DFT results

Crystal  Space group  System  Functional  Result  observed
tetragonal Cu₂HgGeTe₄  I4̄2m  at 4 GPa  DFT (PBEsol)  lattice parameter a 6.030 Å; unit-cell parameter c 11.63 Å; mass density 7.150 g cm⁻³; ⟨d_NN⟩ 2.539 Å; average distance from the Hg site to its 4 nearest neighbors 2.767 Å  Cu2HgGeTe4 (stannite, I-42m) at ambient pressure: density = 6.783 g/cm³ (300 K, X-ray); Cu2HgGeTe4 (tetragonal, I-42m) at ambient pressure: a = 6.114, c = 11.928 Å
wolframite-type scandium tantalate  -  +0.8% biaxial strain in the (100) plane  DFT (PBEsol)  lattice parameter a 4.754 Å; unit-cell edge length b 5.716 Å; unit-cell parameter c 5.138 Å; mass density 6.897 g cm⁻³; ⟨d_NN⟩ 1.958 Å; d_min(O–first shell) 1.899 Å  -